DFT results

- polar Pca2₁ phase of ZrO$_{2}$ with 6.25 cat.% Y and 6.25 cat.% Nb, stress-free, one quasi-random Zr28Y2Nb2O64 cell: r2SCAN+rVV10 CN_eff(O) 3.3, mean bond length at O sites 2.141 Å
- Ir interstitial in a-TiN, relaxed from the largest voids, mean over sites: r2SCAN (remark: this method missed its lab check; a learned potential made the glass; single hops understate the barrier to diffusion) min E$_{m}$ (single hop) 2.31 eV, E$_{sol}$ at the TS of the minimum-barrier hop (vs. bulk Ir) 3.20 eV